Computed values

molybdenum nickel nitride (Mo4Ni2N) (No. 227)
functional: r²SCAN
magnetic moment: 0.00 μB/atom

strontium calcium rhodium oxide (Sr24Ca7RhO32) (No. 6)
functional: r²SCAN
magnetic moment: 0.00 μB/atom

Li2Se2 (P-1)
functional: r2SCAN+rVV10
magnetic moment: 0.00 μB/atom

strontium palladium germanide (SrPdGe3) (No. 107)
functional: r²SCAN
magnetic moment: 0.00 μB/atom

rhombohedral aluminum carbide (No. 166)
functional: r²SCAN
magnetic moment: 0.00 μB/atom

intermetallic Sr12CaAu7 (No. 148)
functional: r²SCAN
magnetic moment: 0.00 μB/atom

cadmium iodide (CdI2) (No. 122)
functional: r2SCAN+rVV10
magnetic moment: 0.00 μB/atom

zirconia (ZrO2) (No. 29)
functional: r²SCAN
magnetic moment: 0.00 μB/atom

palladium indium antimonide (Pd4InSb) (No. 62)
functional: r²SCAN
magnetic moment: 0.00 μB/atom

platinum bismuth sulfide (Pt3Bi4S2) (No. 157)
functional: r2SCAN+rVV10
magnetic moment: 0.00 μB/atom

manganese niobium oxide (MnNbO4) (No. 2)
functional: r²SCAN
magnetic moment: 0.00 μB/atom

erbium zinc germanide (Er2ZnGe3) (No. 62)
functional: r²SCAN
remark: 4f moments left out
magnetic moment: 0.00 μB/atom

Nb7VSi8O32 (Cm)
functional: r²SCAN
remark: the magnetic order is undecided
magnetic moment: 0.00 μB/atom

YNi9Si3 (C2/m)
functional: r²SCAN
magnetic moment: 0.00 μB/atom

ZrPdCu (I4mm)
functional: r²SCAN
magnetic moment: 0.00 μB/atom

Ga2TeSe2 (I41md)
functional: r²SCAN
magnetic moment: 0.00 μB/atom